First-principles data

[rev-vdW-DF2//PBE0-D3(BJ)] the gas-phase reaction Al(CH3)Br2 → AlBr + CH3Br (remark: the same calculation in ωB97M-V missed its lab check on main-group barriers): activation enthalpy at 298 K (one step) = 357.6 kJ/mol